First-principles data

Q: What does r2SCAN+rVV10 give for a polar Pca2_1 Hf₀.₅Zr₀.₅O₂(001) slab between the (110) faces of two molybdenum electrodes shorted together (8 cation planes thick, ordered alloy, bcc Mo strained to fit the film, abrupt single-domain model, polarization counted from cubic fluorite, polarized from bottom to top, with one O moved from the film's outermost layer into the electrode at the top interface, one per 79 Å², neutral cell) (remark: not checked against measurements)?
A: The distance of the closest zirconium atom from the vacancy site in the optimised geometry is 2.26 angstrom, the distance of the closest oxygen atom from the vacancy site in the optimised geometry is 2.15 angstrom, the distance of the closest molybdenum atom from the vacancy site in the optimised geometry is 2.10 angstrom, the distance of the closest hafnium atom from the vacancy site in the optimised geometry is 2.35 angstrom and the distance from the moved O to the nearest Mo (after relaxation) is 1.99 Å.